compound	symmetry	case	theory	remark	result
baddeleyite (ZrO₂)	-	vacancy-vacancy pair (Va(O)–Va(Zr)), charge -3, spin 1/2, on the O site with 3 Zr at a mean 2.09 Å, about C1 symmetry, nucleus: O with 4 Zr at 2.11 to 2.30 Å, 2.11 Å from the atom with the most spin	DD-PBE0 on HSE06 geometries	-	¹⁷O isotropic hyperfine coupling constant -3.46 MHz; electron–nuclear dipolar coupling constant T for ¹⁷O (A∥ = A_iso + 2T) -1.86 MHz; ¹⁷O quadrupole coupling constant -0.86 MHz; ∫(ρ↑ − ρ↓) dV over the atom's Voronoi cell 0.013 electrons
NiSi	Pnma, #62	stoichiometric crystal	PBEsol + transition-state theory with r2SCAN vibrations	the same calculation in r2SCAN missed its lab check on diffusion in compounds; a lower path may exist	local Arrhenius slope −kB ∂ln D/∂(1/T) at 300 °C for net-transport, non-tracer D of whole formula units along b 3.30 eV; common logarithm of the b-axis net-transport diffusivity (not the tracer value) of whole formula units in cm²/s at 100 °C -43.7; common logarithm of the b-axis net-transport diffusivity (not the tracer value) of whole formula units in cm²/s at 300 °C -28.2; common logarithm of the b-axis net-transport diffusivity (not the tracer value) of whole formula units in cm²/s at 400 °C -23.8
an isolated pair of neutral Ti and Ba atoms	-	lowest electronic state found	scalar-relativistic r2SCAN	-	HOMO level at 0.3 Å separation -5.67 eV; HOMO level at 0.35 Å separation -5.34 eV; HOMO level at 0.4 Å separation -5.26 eV; HOMO level at 0.45 Å separation -3.62 eV; HOMO level at 0.5 Å separation -2.81 eV; HOMO level at 0.6 Å separation -3.77 eV
CoAl	Pm3̄m, #221	freestanding 1.87 nm thick membrane with (111) surface orientation, made, 23 atomic layers, both faces Al-terminated	DFT (PBEsol)	this method missed its lab check on elements' work functions	work function 4.63 eV
elementary step HCOOH* + O* → HCOO* + OH* on Mo(111)	-	-	harmonic transition-state theory on rev-vdW-DF2	this method missed its lab check on barriers	base-10 logarithm of the per-site forward rate constant in s⁻¹ at 200 °C and unit coverages 13.0; base-10 logarithm of the per-site forward rate constant in s⁻¹ at 300 °C and unit coverages 12.9; base-10 logarithm of the per-site forward rate constant in s⁻¹ at 400 °C and unit coverages 12.8; log10 of the reverse rate constant in s⁻¹ at 300 °C, per site at unit coverages 8.9
clean (100)-oriented TiN surface	-	reaction Mo(PhEt)2 → Mo(PhEt)* + PhEt* (Mo(PhEt)2 = bis(ethylbenzene)molybdenum) at a full inhibitor layer of butanal (bound by butanal → C4H7O* + ½ H2; 5.6 per nm²), 1.78 nm² cell, gas at 10 Pa	transition-state theory on rev-vdW-DF2//r2SCAN+rVV10	not checked against measurements; a structure isn't fully relaxed; a surface atom is drawn up, over an unknown barrier; from a constrained structure, not a true saddle; its electronic state is in doubt; the inhibitors move aside, over an unknown barrier; with estimated vibrations	base-10 logarithm of the unimolecular rate constant from the adsorbed state in s⁻¹ at 250 °C -66.6
adsorbed N₂H₄ on the clean p(2×2)-reconstructed Si₀.₅Ge₀.₅(100) surface with buckled dimers	-	coverage 0.82 per nm², intact	ωB97M-V//r2SCAN+rVV10	the same calculation in r2SCAN+rVV10 missed its lab check; one random arrangement of the alloy	E_ads (negative for stable adsorption) -1.87 eV
Cr-doped polar orthorhombic ZrO₂ (Pca2₁) with Cr on 6.25% of cation sites and charge-compensating vacancies on 1.56% of O sites	-	stress-free, one quasi-random Zr30Cr2O63 cell, uniform polarization reversal with the polar and spacer layers swapping roles	DFT (PBEsol)	the same calculation in r2SCAN+rVV10 missed its lab check; real films switch at far lower fields	intrinsic coercive field for forward switching, from the steepest slope of the energy path 8.7 MV/cm; Ec (intrinsic, max. path slope, backward) 6.1 MV/cm
fragmentation of gaseous MnCl(CO)₃⁺ to Mn(CO)₃⁺ and a neutral Cl atom	-	-	ωB97M-V//ωB97X-D3(BJ)	not checked against measurements; far from the other functionals	E_diss at 0 K 3.67 eV
previously adsorbate-free (110) face of rutile-structure TiO₂ loaded with 7.8 HCl per square nanometer	-	1.15 nm² cell	r2SCAN+rVV10	a rebuilt layer, which a real surface needn't reach; from a provisional projection; sensitive to the slab's thickness	back-bond strength as mean ICOHP before modification, O–Ti bonds that stay intact at surface O bonding to 1 added H -6.06 eV; bond-averaged ICOHP for intact back bonds from surface O with 1 added H to neighboring Ti, after modification -4.15 eV
amorphous InGaZnO_x (In/Ga/Zn molar ratio 1/3/2)	-	O atom (neighbours Ga at 1.87 Å (which has 4 O), Ga at 1.92 Å (3 O), In at 2.09 Å (5 O); 2.3 Å from the defect) at an O vacancy (charge 0; the missing O was bonded to 1 In, 1 Ga and 1 Zn; nearest metals Ga at 1.4 Å, Zn at 1.6 Å, In at 2.4 Å, Ga at 3.1 Å and In at 3.4 Å), 1 eV broadening, energy scale calibrated to ZnO's measured peak	r2SCAN with half a core hole	not checked against measurements; a learned potential made the glass	O K-edge absorption intensity at the top of peak 1 of 3 (as a cross section) 1.03 Mb; absolute height of the 2nd of 3 peaks in the oxygen K-edge absorption spectrum 0.95 Mb; O K-edge XAS peak height (absolute cross section, 3rd of 3 peaks) 0.50 Mb
amorphous InGaZnO_x (In/Ga/Zn molar ratio 1/1/2)	-	Zn atom (bonded to 4 O; to 5 O without the defect; 2.27 Å from the defect) at an O vacancy holding one H (charge +1; as H on metal; the missing O was bonded to 1 In and 3 Zn; nearest metals Zn at 1.8 Å, In at 2.1 Å, Zn at 2.3 Å, Zn at 2.5 Å and Zn at 3.6 Å)	LAK on r2SCAN geometries	such values missed their lab check; a learned potential made the glass	⁶⁷Zn quadrupolar coupling constant C_Q 23.7 MHz
AlB2-type NbB₂	P6/mmm, #191	r2SCAN structure	PBEsol + Boltzmann transport with a constant mean free path	not checked against measurements	three-axis average of the transverse orbital MR at a field-mean free path product of 100 T nm 1.0 %; three-axis average of the transverse orbital MR at a field-mean free path product of 1000 T nm 24 %; orbital Δρ/ρ (B ∥ I, three-axis average, Bℓ = 100 T nm) 0.41 %; orbital Δρ/ρ (B ∥ I, three-axis average, Bℓ = 1000 T nm) 13 %
Ge-alloyed polar Pca2₁ ZrO₂ with Ge on 6.25% of cation sites	-	clamped to the polar phase's (111) plane at +1% biaxial strain, in its own lowest orientation, one quasi-random Zr30Ge2O64 cell	HSE06 on r2SCAN+rVV10 geometries	not checked against measurements	calculated bandgap energy (counting any defect levels) 5.5 eV
clean ruthenium (0001) surface	-	reaction RuO4 → RuO3* + O* at a full inhibitor layer of butanethiol (bound by BuSH → C4H9S* + ½ H2; 5.7 per nm²), 1.57 nm² cell, gas at 10 Pa	transition-state theory on r2SCAN+rVV10	not checked against measurements; each molecule is taken to wait as the bound ion; from a constrained structure, not a true saddle; the adsorbed precursor is ionized, so this holds only at about one per cell; the inhibitors move aside, over an unknown barrier; the rate leaves out the wait in a deeper state, so may be far too fast; the top may be a constrained point on the way into the layer; with estimated vibrations	log10 A (s⁻¹), reaction from the adsorbed state, 250 °C 12.1; base-10 logarithm of the unimolecular rate constant from the adsorbed state in s⁻¹ at 250 °C -1.8
HF* dissociation to F* and H* on the Si-terminated NiSi₂(111) surface	-	-	optB88-vdW//rev-vdW-DF2	the same calculation in rev-vdW-DF2 missed its lab check	forward activation barrier from the adsorbed reactant 0.51 eV; transition-state energy relative to the gas-phase reactant 0.30 eV
the reaction CH3N(C)CH3* → CH3N(C)CH2* + H* on Cu(111)	-	-	optB88-vdW//rev-vdW-DF2	the same calculation in rev-vdW-DF2 missed its lab check	forward activation barrier from the adsorbed reactant 1.67 eV
amorphous InGaZnO4	-	Zn atom (bonded to 4 O; 3.88 Å from the defect) (the higher in coupling of 2 such) at an O vacancy holding one H (charge -1; as H on metal; the missing O was bonded to 1 In and 3 Ga; nearest metals Ga at 2.0 Å, Ga at 2.2 Å, Ga at 2.5 Å, In at 2.5 Å and In at 2.9 Å)	LAK on r2SCAN geometries	such values missed their lab check; a learned potential made the glass; metals trap two of the electrons, and in HSE06 such forms are almost never as stable as charge +1	⁶⁷Zn quadrupolar coupling constant C_Q 49.8 MHz
ZnO:Mo (P63mc, [Mo] = 1.2×10²¹ cm⁻³, 2.78% of Zn sites)	-	periodic array of neutral dopants, at the undoped r2SCAN lattice, site symmetry 3m, no spin-orbit coupling	TASK on r2SCAN geometries	not checked against measurements; dopant states pin the Fermi level, so the carrier count is an estimate	EF − EC (rigid-band approximation, undoped host at the same electron concentration) 1.495 eV; density of states at the Fermi energy for a rigid-band model of the pristine host with equal electron density 2.7e+21 per eV per cm³
ML BN/ML Al₂Se₃ vdW heterostructure (Al₂Se₃ in the polar α-In₂Se₃ phase)	-	√7×√7 on √3×√3 cells, rotated by 11°, the polar layer strained to fit, the polar layer's dipole towards BN, which lies on its fourfold side	rev-vdW-DF2	not checked against measurements	calculated bandgap energy 1.6 eV
O vacancy in a-In₂O₃	-	mean over samples	HISS + transition-state theory with r2SCAN prefactors	a learned potential made the glass; not checked against measurements	defect diffusivity at 100 °C in charge state +2, as log10(D in cm²/s) -18.2; defect diffusivity at 200 °C in charge state +2, as log10(D in cm²/s) -14.6; defect diffusivity at 300 °C in charge state +2, as log10(D in cm²/s) -12.2; defect diffusivity at 400 °C in charge state +2, as log10(D in cm²/s) -10.6
α-cristobalite SiO₂(101) with 4.9 Q³ silanols/nm²	-	C atom (bonded to 3 H and Al; C-Al 1.96 Å) of intact adsorbed AlMe2Cl, coverage 0.61 per nm²	r2SCAN ΔSCF on r2SCAN+rVV10 geometries	not checked against measurements	ΔEB(C 1s) relative to gaseous Me2AlCl (reference C bound to 3 H and Al) -0.91 eV; initial-state part of the C 1s shift (relative to C bonded to 3 H and Al in gaseous AlMe2Cl) -0.16 eV; final-state (screening) part of the C 1s shift (relative to C bonded to 3 H and Al in gaseous AlMe2Cl) -0.75 eV
adsorbed HI on NiAl(110) (mixed Al/Ni termination, I precoverage 4.3 nm⁻²)	-	0.94 nm² cell	RPBE//rev-vdW-DF2	the same calculation in rev-vdW-DF2 missed its lab check on clean surfaces; an adsorbed state may be short-lived; it binds differently on the clean surface	change in E_ads with respect to the pristine surface (positive = less strongly bound) 0.14 eV
Si-terminated C54 TiSi2(111) with a flat, clean surface	-	cut with its top layer 0.33 Å above the next (Ti) layer, primitive surface cell, with a the shortest axis and c the longest	PBEsol + Boltzmann transport	the same calculation in r2SCAN missed its lab check on pure metals	fraction of drift momentum lost in surface scattering, 1 - p (0 if specular) 0.478; thickness-normalized surface resistivity contribution, Δρ·t per surface, thick film, current-direction average 11.64 μΩ cm nm; (ρ_film − ρ0)·t/2 for a thick film with two identical surfaces, j ∥ [11̄0] 12.17 μΩ cm nm; added resistivity times thickness per surface of a thick film (current perpendicular to [1-10]) 11.11 μΩ cm nm; 1 - p, unrelaxed (0 for a specular surface) 0.492; fully diffuse value of one surface's contribution to (ρ − ρ0)d in a thick film 24.38 μΩ cm nm